Computed values

Q: What does r²SCAN+rVV10 give for BrTe₄Tl₃ in P4/mmm?
A: The density is 7.18 g/cm^3 and the cohesive energy is 2.65 eV atom⁻¹.

Q: What does r²SCAN+D4 give for Ge2Sb2Te5 in P3m1?
A: The electron density-of-states effective mass is 2.07 m₀, the smallest vertical gap to the next band up among states near the conduction band edge is 0.00 eV, the smallest principal value of the conduction-band effective mass tensor is 0.20 m₀, the electron effective mass in the heaviest direction is 3.45 m₀, the energy of the next band above the CBM at the same k-point, relative to the CBM is 0.15 eV and the hole density-of-states effective mass is 1.24 m₀.

Q: What does DFT-r2SCAN give for H₆PaY in Pm3̄?
A: The largest site-resolved magnetic moment is 0.77 μ_B, the μ_0M_s is 0.24 T, the magnitude of the spin polarization at the Fermi level is 69 % and the energetic preference for ferromagnetism over the lowest-lying alternative ordering is 17 meV per magnetic atom.

Task: estimate the r²SCAN+rVV10 result for AgCsTe₂Zn in Cmme.
Answer: magnetic moment 0.00 μ_B/atom